Calculated properties

Formula; Symmetry; System; Theory; Result
tetragonal LiSr2AuO4; P4/mmm, No. 123; -; GGA-PBEsol; volume 13.7 Å³ per atom
cubic Rh7Ag; Fm-3m, No. 225; (001)-plane biaxial strain: -2.4%; PET-MAD-S 1.6 (machine-learned potential); "energy relative to the unstrained cell 18.70 meV/atom; mean in-plane stress, positive in tension -9.262 GPa"